Calculated properties

PBEsol ΔSCF on r²SCAN+rVV10 geometries predicts that a surface Ge atom (bonded to 3 Ge, and to N of the adsorbate; 0.5 Å below the adsorbate-free surface's top heavy atom) beside intact adsorbed NMe3 on bare Ge(100) slab with p(2×2) dimer buckling (adsorption density 0.78 nm⁻²) (remark: a 3p hole stands in for the 3d one) has an E_B(Ge 3d5/2) (adsorbate-free surface E_vac = 0, calibrated to one experimental line) of 34.17 eV and a Ge 3d5/2 binding energy shift relative to the substrate peak of 0.34 eV.
PBEsol ΔSCF on r²SCAN+rVV10 geometries gives a Ge atom (in GeH3; bonded to 3 H, and to O of the surface) of reacted GeH4 (split into GeH3 (on O) and H (on Hf)) on pristine (001) facet of m-HfO2 (adsorption density 0.95 nm⁻²) (remark: its lab check passed, but had no case like this; the surface is metastable, as it has a lower form; a 3p hole stands in for the 3d one; other products may be lower) an E_B(Ge 3d5/2) (adsorbate-free surface E_vac = 0, calibrated to one experimental line) of 36.57 eV.
PBEsol ΔSCF on r²SCAN+rVV10 geometries gives a surface Ge atom (bonded to 3 Si, and to Sn of the adsorbate; 1.5 Å below the adsorbate-free surface's top heavy atom) beside reacted Sn(NMe2)4 (turned into C8H26N4Sn (with H2 from the slab, on Ge)) on Si0.5Ge0.5(100), with OH on each dimer's Si and H on its Ge, on alternate sides of the row (coverage 0.82 per nm²) (remark: its lab check passed, but had no case like this; one random arrangement of the alloy; a 3p hole stands in for the 3d one; other products may be lower) an E_B(Ge 3d5/2) (adsorbate-free surface E_vac = 0, calibrated to one experimental line) of 33.54 eV and a Ge 3d5/2 binding energy shift relative to the substrate peak of 0.17 eV.